Simulation summary

r2SCAN molecular dynamics run on W(100) without adsorbates, one impact of a neutral 15 eV He atom, incident along the normal, on a line that passes 1.29 Å from W at the top and 1.64 Å from W at the top, slab at 0 K (remark: one trajectory, not a mean) finished: He projectile depth at deepest penetration (from the topmost host atom, positive downward) = 0.60 Å, r_min(projectile–W) over the trajectory = 1.19 Å, energy of the most energetic W recoil in the target = 1.17 eV